DFT results

Calculations on the neutral complex [Sn(C6H4O2)(OH)2(H2O)2] in water (octahedral, singlet, ligand bound by 2 phenolic O; ligand, in any protonation state: catecholate) with B3LYP-D4/C-PCM with 12 explicit outer waters yield a mean bond length from Sn to the ligand's phenolic O of 2.083 Å, a d_avg(Sn–OH) of 2.038 Å, a ⟨r(Sn–OH2)⟩ of 2.172 Å, a number of hydrogen bonds donated to outer-sphere water molecules of 6 and a n_HB accepted from outer-shell waters of 7.